First-principles data

## K7In5Sb4O16 [P2]
r²SCAN results
remark: without LO-TO splitting
highest-frequency Γ mode without LO–TO splitting: 646 cm^-1

## trigonal IrAlCoCu [P3m1]
SevenNet-l3i5 (machine-learned potential) results
remark: without LO-TO splitting
highest-frequency Γ mode without LO–TO splitting: 381 cm^-1

## rhombohedral La2SiBr2 [R-3m]
PET-OMAD-S+D3(BJ) (machine-learned potential) results
remark: without LO-TO splitting
highest-frequency Γ mode without LO–TO splitting: 272 cm^-1

## rhombohedral CsCrSe2 [R-3m]
PBEsol results
remark: without LO-TO splitting
highest-frequency Γ mode without LO–TO splitting: 250 cm^-1